Simulation summary

Crystal & Space group & Case & Theory & Remark & Result \\
\hline
ordered Ba$_{0.5}$Ca$_{0.5}$Al$_{2}$Se$_{2}$Te$_{2}$ & C222 & +0.75% uniaxial strain along [010] & EV93 & - & orientationally averaged effective hole mass (harmonic average) 0.688 m_e \\
MnTiF$_{6}$ & P-1 & -3% biaxial strain in the (010) plane & HSE12s & doubtful & orientationally averaged effective hole mass (harmonic average) 2.057 m_e \\
C$_{8}$H$_{12}$N$_{4}$ & P-1 & -2.4% uniaxial strain along [001] & r2SCAN+D3(BJ) & doubtful & orientationally averaged effective hole mass (harmonic average) 7.758 m_e \\
BiSeI & P21/m & -1% biaxial strain in the (100) plane & mBEEF & - & orientationally averaged effective hole mass (harmonic average) 2.014 m_e \\
Sr2TeSeV4O16 & C2/m & at 4.5 GPa & r2SCAN & - & orientationally averaged effective hole mass (harmonic average) 1.755 m_e \\
CsMg3ZnPAs2 & Pmm2 & - & GAM & - & orientationally averaged effective hole mass (harmonic average) 0.419 m_e; median energy of optical excitations 3.818 eV \\
In2Si2O7 & C2/m & -4.5% biaxial strain in the (010) plane, other dimensions held & PBEsol & doubtful & orientationally averaged effective hole mass (harmonic average) 1.970 m_e \\
MgSnPSb & I2$_{1}$2$_{1}$2$_{1}$ & - & TPSS & - & orientationally averaged effective hole mass (harmonic average) 0.170 m_e \\